DFT-r2SCAN run on Cs2AgAs (#63), (001) biaxial strain, ε = +1.5% finished: lattice constant a = 11.35 Å, lattice constant b = 8.308 Å, lattice constant c = 6.379 Å, density = 4.956 g/cm³, mean distance to the nearest neighbour = 3.188 Å, shortest distance from Ag to its first shell of neighbours = 2.546 Å